| crystal | space group | system | functional | average volume per atom [Å^3/atom] |
|---|---|---|---|---|
| Zr8Co6PdPt | P2/m | - | EAM (force field) | 17.1 |
| KNbS3 | Amm2 | -3.6% uniaxial strain parallel to [001] | PET-OMAD-S (machine-learned potential) | 22.7 |